Computed values

Compound, Symmetry, System, Method, Remark, Result
Mn12Al23Tl, "Amm2, No. 38", -, DFT-r2SCAN, not the ground state, cell length a 7.520 angstrom; unit-cell edge length b 11.24 angstrom; lattice parameter c 12.15 angstrom
Li3YAs2, -, "(10-10)-oriented slab, around 11 Å in thickness, indices relative to the ordered structure's axes", optB86b-vdW, -, electron affinity χ 3.83 eV
Ti2InS(11-20), "R3m, No. 160", 8.4-Å-thick slab, DFT-PBEsol, -, surface formation energy 1.44 J/m^2
Ta5Fe, P4/mmm, "(101) surface, 12.1 Å film", r2SCAN+rVV10, -, electronic density of states near the Fermi level (within about 0.2 eV) 0.891 states/eV per atom; degree of spin polarisation around EF -2.56 %; maximum spin magnetic moment on a single atom 1.789 Bohr magnetons
La2Pd2Pt4Ga, "C2, No. 5", -, DFT-r2SCAN, -, formation energy from the elements -1.00 eV per atom
TiNb3C2P2, P3m1, "S substituting for P (next to 3 Nb and 3 Ti), 1 in 8", DFT-PBEsol, -, electronic density of states near the Fermi level (within about 0.4 eV) 0.306 states/eV per atom
YZn2Ga2(100), "I4/mmm, No. 139", 10.1-Å-thick slab, SevenNet-0 (machine-learned potential), "doubtful: the cells may differ in a second way, such as a distortion that only some of them made, so their differences needn't come from the stated change", surface formation energy 0.82 J/m^2
BaTaRhO6(11-20), "P312, No. 149", 7.9-Å-thick slab, DFT (LDA), -, maximum spin magnetic moment on a single atom 0.385 Bohr magnetons
Pd4Ni4Sn3Ge, "Cm, No. 8", -, DFT-HSE06, doubtful: it relaxed to a cell whose proportions differ from the given one's by over 8%, formation energy from the elements -0.46 eV per atom
Na3Sn2F6Cl, "R-3c, No. 167", "point defect Ca_{Na} (site 2 of 2), substitution level 1/6", DFT-r2SCAN, -, cell length a 5.760 angstrom; lattice parameter c 42.01 angstrom; average of the 6 shortest interatomic distances from the doping site 2.333 angstrom; volumetric strain based on volume per atom -0.636 %
Cu2CdIn2Se5(010), "Cm, No. 8", 8.3-Å-thick slab, N12, -, electron affinity χ 4.10 eV
Ba2Cu6P3(10-10), "P-62m, No. 189", 20.0-Å-thick slab, DFT-PBEsol, "doubtful: the cells may differ in a second way, such as a distortion that only some of them made, so their differences needn't come from the stated change", electronic density of states near the Fermi level (within about 0.2 eV) 0.248 states/eV per atom
La2NiAgZn, P21/m, "(010) surface, 6.7 Å film", DFT-r2SCAN, -, mean distance to the closest neighbouring atom 2.637 angstrom; slab thickness between the outermost nuclei 4.444 angstrom; min. internuclear distance 2.367 angstrom
gamma-InSe, "R3m, No. 160", "2D slab, 1 layer thick", DFT (LDA), -, valence band maximum below the vacuum level 6.04 eV
Zr2NbIn(110), "P4/mmm, No. 123", 12.4-Å-thick slab, HSE12s+SOC, doubtful: it includes the strain energy of another functional's geometry, surface formation energy 1.79 J/m^2
TaVCrC2, "R3m, No. 160", -, HISS, -, electronic density of states near the Fermi level (within about 0.4 eV) 0.473 states/eV per atom
Hf3Ta2Ge3, "P6_3/mcm, No. 193", "neutral point defect Va_{Hf}, supercell size: 32 atoms, reference: pure elements", DFT-r2SCAN, -, E_f 2.68 eV
YSc4Pd5, "P4/mmm, No. 123", "point defect Au_{Pd} (site 2 of 3), substitution level 1/20", DFT-r2SCAN, -, cell length a 3.353 angstrom; lattice parameter c 16.57 angstrom; average of the 13 shortest interatomic distances from the doping site 3.098 angstrom; volumetric strain based on volume per atom 0.410 %
Sr4Sn2Bi5(100), "P2/m, No. 10", 16.0-Å-thick slab, DFT-PBEsol, doubtful, electronic density of states near the Fermi level (within about 0.2 eV) 0.591 states/eV per atom
HfZrCoSi2(010), "C2/m, No. 12", 3.8-Å-thick slab, DFT-PBEsol, -, surface formation energy 2.58 J/m^2
LaSc5Zn4(101), "P4/mmm, No. 123", 9.8-Å-thick slab, DFT (LDA), -, E_vac − EF 3.66 eV
BaCaCuO3, "C2/m, No. 12", -, DFT-r2SCAN, -, electronic density of states near the Fermi level (within about 0.4 eV) 0.124 states/eV per atom
CdZn5Te6, "Cm, No. 8", -, DFT (LDA), doubtful: it includes the strain energy of another functional's geometry, formation energy from the elements -0.36 eV per atom
In2Ga2S3Se, "Cm, No. 8", "2D slab, 2L", r2SCAN+D3(BJ), doubtful, valence band maximum below the vacuum level 6.23 eV